Simulation summary

Q: What does r²SCAN give for an In atom (bonded to 5 O; 3.54 Å from the defect) at an O vacancy holding one H (charge -1; as H on metal; the missing O was bonded to 1 In and 2 Ga; nearest metals Ga at 1.6 Å, In at 2.1 Å, Ga at 2.5 Å, Zn at 3.4 Å and In at 3.5 Å) in amorphous InGaZnO4 of low density (5.53 g/cm³) (remark: such values missed their lab check, which had only other elements; a learned potential made the glass; metals trap two of the electrons, and in HSE06 such forms are almost never as stable as charge +1; includes a lasting rearrangement of the glass)?
A: The quadrupole coupling C_Q of ¹¹⁵In is -138 MHz and the field-gradient asymmetry η is 0.47.